At the r2SCAN+rVV10 level, Nb7S12F in R3 shows a magnetic moment per atom of 0.00 μB/atom.
At the DFT-r2SCAN level, Cu6BN in P-3m1 shows a magnetic moment per atom of 0.00 μB/atom.
At the DFT-r2SCAN level, LiSiC in #164 shows a magnetic moment per atom of 0.00 μB/atom.
At the HSE06+D3 level, Mg3OsI8 in #186 shows a magnetic moment per atom of 0.00 μB/atom.